Compound  Symmetry  Theory  ε_misfit for the best simple lattice match to MgAl2O4(001) without symmetry breaking [%]
tetragonal MnFe4Co5  P4/mmm  r²SCAN  0.6